Calculated properties

Q: What does optB88-vdW give for RbI2 (#139)?
A: The E_f is -1.4 eV/atom.